Simulation summary

r2SCAN+rVV10 run on Sn3Te2I2 (space group C2/m, No. 12) finished: computed direct gap Eg^dir = 0.78 eV, computed Eg (with SOC) = 0.59 eV
r2SCAN+rVV10 run on PuI2Cl (space group Immm, No. 71) finished: Js = 0.36 T